First-principles data

* rhombohedral Na3S3SbSe (R3m, rhombohedral), molybdenum at the antimony position, site fraction 1/4: PBE total spin magnetic moment of the cell 1 Bohr magnetons, largest on-site spin moment 0.519 Bohr magnetons
* monoclinic Al5Co (P2/m, monoclinic), neutral vacancy on the aluminum sublattice (next to 10 Al and 2 Co), 36-atom host supercell: r2SCAN mean density of states in a window of roughly ±0.4 eV centred on E_F 0.396 states/eV per atom
* orthorhombic AgBiK2 (Cmcm, orthorhombic): r2SCAN (remark: doubtful: it includes the strain energy of another functional's geometry) heat of formation -0.42 eV atom⁻¹
* trigonal LaO3Y(11-20) (P3m1, trigonal), 3.8 Å thick: PBEsol VBM depth below vacuum 4.43 eV
* LiCaP (P31m), In substituting for Li, 1 in 9: PBEsol substitution energy 2.13 eV
* cubic CuNiSi (F-43m, cubic), gold at the copper position, site fraction 1/8: PBEsol mean density of states in a window of roughly ±0.4 eV centred on E_F 0.474 states/eV per atom
* CrTi2ZrN4 (P1): PBEsol mean density of states in a window of roughly ±0.4 eV centred on E_F 0.327 states/eV per atom, spin polarisation near the Fermi level -23.39 %, largest on-site spin moment 1.014 Bohr magnetons
* monoclinic Nb5Ti2 (C2/m, monoclinic): LDA mean density of states in a window of roughly ±0.2 eV centred on E_F 1.588 states/eV per atom